First-principles data

crystal	symmetry	system	method	result
Fe3Co6InAl2	Immm	-3.6% biaxial strain in the (001) plane	PBEsol	largest In–ligand distance in the first coordination shell 2.846 Å; perpendicular strain ε⊥ along the (001) normal 2.496 %
Na2In2S3	C2/m	-0.8% biaxial strain in the (010) plane	PBE	largest In–ligand distance in the first coordination shell 2.757 Å; perpendicular strain ε⊥ along the (010) normal 0.448 %
InGa2AlSb4	Cm	at 4.5 GPa	PBEsol	largest In–ligand distance in the first coordination shell 2.739 Å; relative volume change -7.361 %
InAlN2	Cm	-1.2% biaxial strain in the (100) plane	r²SCAN	largest In–ligand distance in the first coordination shell 2.172 Å; perpendicular strain ε⊥ along the (100) normal 0.793 %
Y6InGaN8	C2/m	+0.8% uniaxial strain along [010]	LDA	largest In–ligand distance in the first coordination shell 2.350 Å; mean transverse normal strain -0.222 %
In2ClI	Amm2	+3.6% biaxial strain in the (001) plane	rVV10	largest In–ligand distance in the first coordination shell 3.744 Å; perpendicular strain ε⊥ along the (001) normal -2.248 %
InCl	Cmcm	-2.4% uniaxial strain along [010]	PBEsol	largest In–ligand distance in the first coordination shell 3.312 Å; mean transverse normal strain 0.700 %
Sc3InN4	P2_1/m	-1.5% uniaxial strain along [100]	r²SCAN	largest In–ligand distance in the first coordination shell 2.325 Å; mean transverse normal strain 0.329 %
Zr2NiAuIn	Cmmm	-	PBEsol	largest In–ligand distance in the first coordination shell 3.375 Å
In4NPAs2	Pm	-2.4% uniaxial strain along [010]	PBE	largest In–ligand distance in the first coordination shell 2.642 Å; mean transverse normal strain 0.704 %
In3GaPAs3	Pmm2	-3% biaxial strain in the (001) plane	PBEsol	largest In–ligand distance in the first coordination shell 2.616 Å; perpendicular strain ε⊥ along the (001) normal 3.117 %
perovskite LaInO3	-	+2% biaxial strain in the (001) plane	PBE	largest In–ligand distance in the first coordination shell 2.255 Å; perpendicular strain ε⊥ along the (001) normal -1.910 %
In2Ga2As3Sb	Pm	+3% biaxial strain in the (001) plane	PBEsol	largest In–ligand distance in the first coordination shell 2.804 Å; perpendicular strain ε⊥ along the (001) normal -1.706 %
AgInCl4	C2/m	+1.5% biaxial strain in the (100) plane	PBE+D3(BJ)	largest In–ligand distance in the first coordination shell 2.615 Å; perpendicular strain ε⊥ along the (100) normal -1.165 %
InSn5	F222	+2% biaxial strain in the (001) plane	PBE	largest In–ligand distance in the first coordination shell 3.292 Å; perpendicular strain ε⊥ along the (001) normal -1.645 %
InGaAlN3	Cmc2_1	+1.5% biaxial strain in the (010) plane	PBEsol	largest In–ligand distance in the first coordination shell 2.174 Å; perpendicular strain ε⊥ along the (010) normal -1.067 %
In4AlAs5	Cm	-3% uniaxial strain along [010]	PBEsol	largest In–ligand distance in the first coordination shell 2.643 Å; mean transverse normal strain 0.851 %
CuIn2Al3O8	Cm	-0.8% biaxial strain in the (001) plane	PBE	largest In–ligand distance in the first coordination shell 2.330 Å; perpendicular strain ε⊥ along the (001) normal 0.868 %
In2GaN3	Cm	-0.5% biaxial strain in the (010) plane	PBEsol	largest In–ligand distance in the first coordination shell 2.185 Å; perpendicular strain ε⊥ along the (010) normal 0.419 %
Ag3CuIn8	C222	-1.5% biaxial strain in the (001) plane	r²SCAN	largest In–ligand distance in the first coordination shell 3.806 Å; perpendicular strain ε⊥ along the (001) normal 0.883 %
InAlGa2O6	Cm	+2.4% uniaxial strain along [100]	r²SCAN	largest In–ligand distance in the first coordination shell 2.046 Å; mean transverse normal strain -3.229 %
Cd2InAl3O8	Cm	+1.5% biaxial strain in the (001) plane	PBEsol	largest In–ligand distance in the first coordination shell 2.230 Å; perpendicular strain ε⊥ along the (001) normal -1.639 %
Cu3In5Sn3Sb	Amm2	-	PBEsol	largest In–ligand distance in the first coordination shell 3.552 Å
In2GaBi3	C222	+0.8% biaxial strain in the (100) plane	PBEsol	largest In–ligand distance in the first coordination shell 3.847 Å; perpendicular strain ε⊥ along the (100) normal -0.588 %